Simulation summary

With r²SCAN molecular dynamics, we obtain for the recoil ejection of MgF3 from the surface of fluorinated MgO(111), with 13.1 bridging F per nm² (kick along the outward normal to the group MgF3 as a whole with ligands that it shared with its neighbours, which has 3 Mg-O and 6 F-Mg bonds to the surface and whose Mg lies 0.96 Å below the highest atom, 0.91 nm² cell at 0 K) (remark: not checked against measurements) a residual outward E_trans of escaped MgF3 (est., E_recoil = 21.35 eV) of 3.50 eV.